Simulation summary

HISS+SOC gives scandium hafnium indium carbide (Sc₂HfInC) [P4/mmm] (under uniaxial strain of +1% in the [110] direction) a near-Fermi-level density of states (DOS, window half-width ≈ 0.2 eV) of 0.320 states/eV per atom, an energy relative to the unstrained structure of 1.321 meV atom⁻¹ and a uniaxial stress σ (positive in tension) of 2.287 GPa.